Simulation summary

r²SCAN on HSE06 geometries run on α-aluminum(III) oxide (R-3c, rhombohedral), Mn(Al) defect, charge 0, spin 2, about C1 symmetry, nucleus: Al with 6 O at 1.85 to 1.97 Å, 2.81 Å from the atom with the most spin (remark: the isotropic part lacks core polarization) finished: ²⁷Al isotropic hyperfine coupling constant = 2.73 MHz, b(²⁷Al) = (A_∥ − A_iso)/2 = 0.91 MHz
DFT-HSE06 run on wurtzite AlN (P63mc), B on Al's site next to Mg on Al's site, charge +1, spin 1, about Cs symmetry, nucleus: Al with 4 N at 1.87 to 1.91 Å, 5.88 Å from the atom with the most spin, mean of 2 alike (remark: the isotropic part lacks core polarization) finished: ²⁷Al isotropic hyperfine coupling constant = -12.7 MHz, b(²⁷Al) = (A_∥ − A_iso)/2 = 0.48 MHz